Q: What does optB88-vdW on rev-vdW-DF2 geometries give for an ordered monolayer of C6H6O (R-OH → RO* + H*, R = phenyl, H* on a surface anion) on bare rutile TiO2(110) (2.61 molecules per nm², 1 per cell) (remark: this kind of calculation missed its lab check; sensitive to the slab's thickness; such changes were mostly too negative)?
A: The coating-induced vacuum level shift without band bending is -1.11 eV.

Q: What does r2SCAN+rVV10 on rev-vdW-DF2 geometries give for an ordered monolayer of the sulfonic acid C8H18O3S (R-SO3H → RSO3* + H*, R = octyl, H* on a surface anion) on Al2O3(1-102) (α phase, clean surface) (4.11 molecules per nm², 1 per cell) (remark: this kind of calculation missed its lab check; such changes were mostly too negative)?
A: The coating-induced vacuum level shift without band bending is -1.00 eV.

Task: estimate the rev-vdW-DF2 result for an ordered monolayer of the phosphonic acid C12H24F3O3P (R-PO(OH)2 → RPO3H* + ½ H2, R = 12,12,12-trifluorododecyl) on bare TiN(100) surface (3.2 molecules per nm², 2 per cell) (remark: this kind of calculation missed its lab check; such changes were mostly too negative).
Answer: WF shift vs. uncoated substrate 1.48 eV

Task: estimate the r2SCAN+rVV10 on rev-vdW-DF2 geometries result for an ordered monolayer of the aminosilane C15H35NSi (O-H* + R-SiMe2(NMe2) → O-SiMe2R* + HNMe2, R = undecyl) on 4H-SiC(0001), with one OH on each top Si atom (2.04 molecules per nm², 1 per cell) (remark: this kind of calculation missed its lab check; on the hexagonally stacked one of this polytype's two terraces; such changes were mostly too negative; the uncoated slab has two close forms, which differ in work function).
Answer: coating-induced vacuum level shift without band bending 0.06 eV

Q: What does BEEF-vdW on rev-vdW-DF2 geometries give for an ordered monolayer of the silanetriol C12H28O3Si (O-H* + R-Si(OH)3 → O-Si(OH)2R* + H2O, R = dodecyl) on hydroxylated rutile SnO2(110), with 4.7 terminal OH and 4.7 bridging OH per nm² (4.66 molecules per nm², 2 per cell) (remark: this kind of calculation missed its lab check; sensitive to the slab's thickness; such changes were mostly too negative; the silanes aren't cross-linked; includes a rearrangement of the surface)?
A: The coating-induced vacuum level shift without band bending is 0.08 eV.

Task: estimate the BEEF-vdW on rev-vdW-DF2 geometries result for an ordered monolayer of the thiol C11H22S (R-SH → RS* + H*, R = undec-10-enyl, H* on a surface anion) on bare GaN(10-10) surface (2.43 molecules per nm², 2 per cell) (remark: this kind of calculation missed its lab check; such changes were mostly too negative).
Answer: coating-induced vacuum level shift without band bending -0.60 eV

Q: What does BEEF-vdW on rev-vdW-DF2 geometries give for an ordered monolayer of the sulfonic acid C18H38O3S (R-SO3H → RSO3* + H*, R = octadecyl, H* on a surface anion) on bare tetragonal SrTiO3(001), SrO-ended (3.3 molecules per nm², 1 per cell) (remark: this kind of calculation missed its lab check; such changes were mostly too negative)?
A: The coating-induced vacuum level shift without band bending is 1.29 eV.

Q: What does BEEF-vdW on rev-vdW-DF2 geometries give for an ordered monolayer of the thiol C11H24OS (R-SH → RS* + ½ H2, R = 11-hydroxyundecyl) on bare Ag(111) (3.97 molecules per nm², 2 per cell) (remark: this kind of calculation missed its lab check; without the metal adatoms that real thiolates bind; such changes were mostly too negative)?
A: The WF shift vs. uncoated substrate is -0.16 eV.

Q: What does rev-vdW-DF2 give for an ordered monolayer of the sulfonic acid C6H6O3S (R-SO3H → RSO3* + ½ H2, R = phenyl) on bare Ta(110) surface (4.35 molecules per nm², 2 per cell) (remark: this kind of calculation missed its lab check; such changes were mostly too negative; its size may be too small, as electrons may leak into the layer)?
A: The WF shift vs. uncoated substrate is -3.09 eV.

Task: estimate the BEEF-vdW on rev-vdW-DF2 geometries result for an ordered monolayer of the thiol C11H24S (R-SH → RS* + ½ H2, R = undecyl) on bare Ir(111) (5.24 molecules per nm², 1 per cell) (remark: this kind of calculation missed its lab check; such changes were mostly too negative).
Answer: WF shift vs. uncoated substrate -2.20 eV

Task: estimate the r2SCAN+rVV10 on rev-vdW-DF2 geometries result for an ordered monolayer of the carboxylic acid C7HF5O2 (R-COOH → RCOO* + ½ H2, R = pentafluorophenyl) on bare Au(111) surface (3.92 molecules per nm², 2 per cell) (remark: this kind of calculation missed its lab check; such changes were mostly too negative; without the herringbone reconstruction).
Answer: WF shift vs. uncoated substrate 0.97 eV

Q: What does BEEF-vdW on rev-vdW-DF2 geometries give for an ordered monolayer of the silanetriol C4H12O3Si (O-H* + R-Si(OH)3 → O-Si(OH)2R* + H2O, R = butyl) on monoclinic ZrO2(-111) hydroxylated to 4.5 bridging OH nm⁻² (2.25 molecules per nm², 1 per cell) (remark: this kind of calculation missed its lab check; such changes were mostly too negative; the silanes aren't cross-linked; protons moved, so the layer isn't quite the equation's product; includes a rearrangement of the surface)?
A: The coating-induced vacuum level shift without band bending is -0.66 eV.